[r2SCAN+rVV10] KSc3Te5 (C2/m, monoclinic): n(K 3p) per atom summed over filled states = 6.0, centroid of the occupied K 3p PDOS (E_VBM = 0) = -14.61 eV, n(Sc 3d) per atom summed over filled states = 1.7, n(Te 5s) per atom summed over filled states = 1.8, centroid of the occupied Te 5s PDOS (E_VBM = 0) = -10.76 eV, n(Te 5p) per atom summed over filled states = 4.7
[r2SCAN] Sr2Ca8Mg (C2/m, monoclinic): DOS at the Fermi level = 0.87 per eV per atom
[r2SCAN] Ca3Cu4Sb4 (P-3m1, trigonal): theoretical energy band gap = 0.0 eV
[r2SCAN] La2Pt4InSi3 (P-4m2, tetragonal): magnitude of e²qQ/h at the In site = 177 MHz, highest NQR transition frequency for In = 29.5 MHz
[r2SCAN] TaV5S2 (Immm): CIELAB lightness = 79, color coordinate a* = 0.00, yellowness (b*) = -1, C* (CIELAB color) = 1
[r2SCAN] Ca5RhAu4 (P4/mmm): average Bader volume per Ca atom = 13.5 Å³, average Bader volume per Rh atom = 29.4 Å³, average Bader volume per Au atom = 32.4 Å³
[r2SCAN] RbPbPO4 (P21/m, monoclinic): EFG tensor eigenvalue Vzz for P = -1.38 ×10²¹ V/m², EFG asymmetry parameter η at the P site = 1
[r2SCAN] MoFeAl2 (P4/mmm, tetragonal) (remark: With all its spins parallel, the crystal lies 38 meV per spin above this order in r2SCAN, which is far more than in the model. So its spins don't follow the model, and none of these values can be relied on): mean atomic spin moment of iron including its induced spin density = 2.32 μ_B
[r2SCAN+rVV10] Ba4GeBr3 (P2/c, monoclinic): E_form = -1.7 eV atom⁻¹
[r2SCAN] Ba6RhPdAu2 (R3, rhombohedral): V/N = 41 Å³/atom
[r2SCAN+rVV10] Cs3Ca2USe6 (C2/m, monoclinic): electron m* (∥ b) = 4.1 mₑ, a-axis electron effective mass = 8.4 mₑ, me* (⊥ ab) = 34 mₑ
[r2SCAN] SrSn3 (R-3m, rhombohedral): average Sr Bader charge = 1.35 e, average Sn Bader charge = -0.45 e